We ran vdW-DF3-opt2 on Sb2Ti4O11 [C2/m] and found that its calculated Eg^dir is 2.422 eV.
We ran rigid-ion Morse (force field) on Ca4ZnO5 [I4] (+5.4% shear strain between [001] and [110]) and found that its E_strained − E_unstrained is 5.915 meV per atom and its τ is 2.736 GPa.
We ran r²SCAN+SOC on ZrCu5Ga [P4/mmm] and found that its cell volume per atom is 14.5 Å3/atom.
We ran DFT (LDA) on PbCdSn2Se4 [P2/m] and found that its K0 is 62 GPa.